Calculated properties

* BaMg2O3 [Immm]: r²SCAN lowest zone-center optical phonon frequency (negative if imaginary) 112.0 cm⁻¹, κ_l,avg (300 K) 10.19 W/mK, orientation-averaged phonon thermal conductivity at 300 K for isotopically pure material 10.41 W/mK
* YCo2Ge2 [I4/mmm], (001) biaxial strain, ε_∥ = +3%, ε_⊥ = 0: BEEF-vdW lowest zone-center optical phonon frequency (negative if imaginary) 120.0 cm⁻¹
* LaRhSi [P4/nmm]: vdW-DF-cx (remark: doubtful: it relaxed to a cell whose proportions differ from the given one's by over 8%) ΔE_f -0.9 eV/atom
* cubic perovskite BaCrO3: SCAN (remark: not the ground state) ΔE_f -2.7 eV/atom
* Li2TlGaTe4 [I-4], +2% uniaxial strain along [001]: PBEsol (remark: doubtful) average electronic part of the relative permittivity 9.096, n_∞ (orientational average) 3.016
* Nb3Co2Cu [P-3m1], +1% uniaxial strain parallel to [11-20]: MACE-MPA-0 (machine-learned potential) lowest zone-center optical phonon frequency (negative if imaginary) 74.63 cm⁻¹
* Ba3Mg2Cu2As4 [P-3m1]: r²SCAN CBM effective mass 0.66 m0
* VClBr3 [Pmn21], at 2 GPa: LDA electronic DOS in a window of about ±0.2 eV centered on the Fermi energy 0.822 states/eV per atom, spin polarization P close to the Fermi level 100 %, maximum spin magnetic moment on a single atom 1.099 μB
* IrPdGe4 [P4/mmm], same cell size and shape as IrNiGe4: r²SCAN lowest zone-center optical phonon frequency (negative if imaginary) 90.94 cm⁻¹
* Ca2La4CoNi3 [Cm], biaxial ε_∥ = +2%, (001) plane: vdW-DF3-opt1 computed bandgap 0.0 eV
* Ti2MnFePt4 [Cmmm]: r2SCAN+rVV10 electronic DOS in a window of about ±0.4 eV centered on the Fermi energy 0.612 states/eV per atom, spin polarization P close to the Fermi level -39.56 %, maximum spin magnetic moment on a single atom 3.901 μB, energy relative to the composition-weighted average of TiFePt2 and TiMnPt2 in their I4/mmm forms 5.729 meV/atom
* ordered Hg0.8Cd0.2Se0.4Te0.6 [Imm2], biaxial ε_∥ = +0.5%, (010) plane: PBEsol lowest zone-center optical phonon frequency (negative if imaginary) 17.03 cm⁻¹